Crystal	Space group	Method	Remark	Ratio of bulk modulus to shear modulus	P-wave velocity VP [km s⁻¹]	S-wave velocity VS [km s⁻¹]	Mean sound speed [km s⁻¹]	Debye characteristic temperature [K]	κL,min [W/m·K]	measured
Ti3NbO8	P2/m	r2SCAN+U	metallic, and in good metals electrons carry most of the heat	2.09	8.73	4.71	5.26	709	2.1	-
monoclinic Cr3 K1 S5	C2/m, No. 12	r²SCAN	-	1.53	5.63	3.32	3.68	409	0.95	-
monoclinic Ag1 Ta2 Te4	Pm, No. 6	r2SCAN+rVV10	metallic, and in good metals electrons carry most of the heat	2.25	3.23	1.71	1.91	192	0.42	-
Sc2O2Se	I4/mmm	r²SCAN	-	3.46	5.71	2.61	2.94	357	1.0	-
Ti3FeAl3Ge2	P-62m	r²SCAN	metallic, and in good metals electrons carry most of the heat	1.63	6.63	3.85	4.27	513	1.3	-
orthorhombic Ir2 La2 Mg1	Immm, No. 71	r²SCAN	metallic, and in good metals electrons carry most of the heat	5.09	3.45	1.36	1.54	161	0.42	-
orthorhombic Cl2 Si1	Pnma, No. 62	r2SCAN+rVV10	-	1.66	3.25	1.88	2.09	207	0.43	-
cubic Br6 Dy1 Li1 Rb2	Fm-3m, No. 225	r2SCAN+rVV10	-	1.84	3.03	1.70	1.90	178	0.36	-
BaZnMnSe3	Cmcm	r2SCAN+rVV10	-	1.97	3.77	2.08	2.32	237	0.52	-
triclinic Se3 Si1 Tl2	P-1, No. 2	r2SCAN+rVV10	-	2.43	2.27	1.17	1.31	128	0.28	-
trigonal Cr1 Gd1 O6 Te1	P-31c, No. 163	r2SCAN+U	-	2.12	6.37	3.43	3.83	490	1.4	-
ScCuAl	P-62m	r²SCAN	metallic, and in good metals electrons carry most of the heat	2.09	6.14	3.32	3.70	433	1.1	-
Rh2PdIn4	I4/mmm	r²SCAN	metallic, and in good metals electrons carry most of the heat	2.87	4.45	2.17	2.44	273	0.69	-
trigonal F9 Ir2 Ni1	P321, No. 150	r2SCAN+U	-	1.48	3.44	2.05	2.27	289	0.77	-
rhombohedral Ca3 In1 Rh8	R3m, No. 160	r²SCAN	metallic, and in good metals electrons carry most of the heat	2.83	5.06	2.48	2.78	321	0.83	-
triclinic Ba1 Co1 S2	P-1, No. 2	r²SCAN	-	2.19	4.29	2.29	2.55	267	0.61	-
orthorhombic Cu3 Pd1 Y2	Pmm2, No. 25	r²SCAN	metallic, and in good metals electrons carry most of the heat	4.51	4.13	1.71	1.93	217	0.60	-
triclinic C10H8CuN2O6PV	P-1, No. 2	r2SCAN+rVV10	-	2.40	3.97	2.05	2.30	313	0.94	-
Ga1 Sb1	-	r2SCAN+rVV10	-	1.60	4.28	2.50	2.77	270	0.55	longitudinal speed of sound = 4.26 km/s (298 K), transverse speed of sound = 2.52 km/s, Debye temperature = 270 K (ZnS type)
orthorhombic Cu1 P1 S1	Pnma, No. 62	r²SCAN	-	2.02	6.03	3.29	3.67	422	1.0	-
orthorhombic Ir1 Rh1 Zn6	Pmm2, No. 25	r²SCAN	metallic, and in good metals electrons carry most of the heat	3.31	4.48	2.08	2.34	292	0.84	-
Sc2Ru5GaSi2	P4/mbm	r²SCAN	metallic, and in good metals electrons carry most of the heat	2.34	6.21	3.24	3.63	440	1.2	-
monoclinic Al1 Ba2 Nd1 O5	P21, No. 4	r²SCAN	-	1.65	4.58	2.65	2.94	342	0.84	-
Ca2MoF8	C2/m	r2SCAN+U	-	1.86	4.40	2.46	2.74	333	0.87	-